Calculated properties

hexagonal AlTa$_3$C$_2$ [P6$_3$/mmc, #194] (uniaxial strain ε = +2% along [0001]) was studied in r2SCAN, where its mean transverse strain equals -0.430 %.

Within HSE03, orthorhombic CuNaH$_2$S$_2$ [Pccm, #49] ((010) biaxial strain, ε = +0.5%) is found to have a calculated smallest direct gap of 2.821 eV.